Calculated properties

## Ca2IrPt3Si4 (P-4m2)
r2SCAN meta-GGA results
compression modulus: 151 GPa

## (NH4)2Cd3(SO4)3(OH)2·2H2O (Cmc21)
r2SCAN+rVV10 results
m$_{h}$* (∥ c): 7.8 mₑ
hole mass along the a-axis: 13 mₑ
hole eff. mass (b direction): 16 mₑ

## Ca$_{2}$HfSnN$_{4}$ (P2/m)
r2SCAN + SOC results
hole-band spin splitting: 0.00 meV
valence-band spin-splitting constant: 0.00 eV Å
conduction-electron spin splitting: 0.00 meV
coefficient α of the linear-in-k spin splitting in the conduction band: 0.00 eV Å

## Y$_{2}$Co$_{15}$Al$_{2}$ (R$\bar{3}$m)
r2SCAN meta-GGA results
smallest cobalt–cobalt separation d$_{min}$: 2.36 Å
shortest Co–Al distance: 2.52 Å
shortest Y–Co distance: 2.86 Å

## CrCoIr$_{3}$ (P$\bar{1}$)
r2SCAN meta-GGA results
volume: 13.3 A^3/atom

## Mo$_{4}$Cr$_{2}$Al$_{3}$C$_{3}$ (C2/c)
r2SCAN meta-GGA results
ρ × λ (worst axis): 29.8 ×10⁻¹⁶ Ω m²
degree of spin polarization of the current: -56 %

## Hf$_{2}$ZrCu (P4/mmm)
r2SCAN meta-GGA results
spectral width of the indefinite-permittivity range: 0.00 eV
mean imaginary part of the interband dielectric function from 800 to 2500 nm: 49

## Sc$_{3}$Ni$_{4}$ (R$\bar{3}$)
r2SCAN meta-GGA results
ρ × λ (worst axis): 22.3 ×10⁻¹⁶ Ω m²

## DyAgSb$_{2}$ (P4/nmm)
r2SCAN meta-GGA results
mean atoms-in-molecules (AIM) basin volume for Dy: 17.9 Å³
mean atoms-in-molecules (AIM) basin volume for Ag: 20.0 Å³
mean atoms-in-molecules (AIM) basin volume for Sb: 29.8 Å³

## C$_{3}$H$_{5}$N$_{3}$O$_{5}$Sr (Ima2)
r2SCAN+rVV10 results
valence-band separation E$_{v1}$ − E$_{v2}$: 0.00 eV

## KBiMo$_{2}$O$_{8}$ (P$\bar{3}$m1)
r2SCAN meta-GGA results
shortest Mo–O distance: 1.72 Å
shortest Bi–O distance: 2.32 Å
shortest K–O distance: 2.86 Å

## Ca(NH$_{3}$)$_{2}$(BH$_{4}$)$_{2}$ (Pbcn)
r2SCAN+rVV10 results
ΔE$_{f}$: -0.43 eV per atom